Simulation summary

Rb2AuCl (space group Cmcm), +2.4% uniaxial strain along [010], other dimensions held by hybrid DFT (HSE06) → theoretical direct band gap 0.721 eV, E(ε) − E(0) 1.516 meV/atom, applied uniaxial stress (σ > 0 for tension) 0.505 GPa